DFT results

r²SCAN+D3(BJ) run on Y₂STe₂ in R3m finished: volume = 31.2 Å³/atom
r2SCAN meta-GGA run on Zn₂CdHg₂Se₂Te₃ in Cm finished: volume = 30.1 Å³/atom
rev-vdW-DF2 run on HfZrS₄ in P2/m finished: volume = 22.8 Å³/atom
MACE-MPA-0 (machine-learned potential) run on Mn2Ti3O8 in C2/m (remark: not the ground state) finished: volume = 11.7 Å³/atom
HSE06 hybrid DFT run on ZnGa₂S₂TeSe in P1 finished: volume = 24.4 Å³/atom
r²SCAN-L run on Ta₃Nb₃Ga₂N₂ in Cm finished: volume = 14.5 Å³/atom
HSE06 hybrid DFT run on Ag₂HfS₂Te in C2/m finished: volume = 25.8 Å³/atom
SCAN+rVV10 run on Ca₄Cd₂AsPSb₂ in Cm finished: volume = 27.0 Å³/atom
OFR2 run on MgHgZn₂S₄ in Cm finished: volume = 21.5 Å³/atom
PET-OMat-S (machine-learned potential) run on NaAcPb2S4 in I4/mmm finished: volume = 27.2 Å³/atom
GGA-PBEsol run on MgCdS2 in Cm finished: volume = 23.6 Å³/atom
r2SCAN meta-GGA run on diiron silicide (Fe₂Si) in P6̄2m finished: volume = 11.5 Å³/atom
r2SCAN meta-GGA run on BaCa3Se4 in P4/mmm finished: volume = 29.2 Å³/atom
GGA-PBEsol run on Ti₂CAs in R3̄m finished: volume = 13.1 Å³/atom
r²SCAN+D3(BJ) run on Sn₂SiGeO₆ in C2/m finished: volume = 12.1 Å³/atom
PET-OMat-S (machine-learned potential) run on Ga₃Al₂N₂P₃ in Cm finished: volume = 16.5 Å³/atom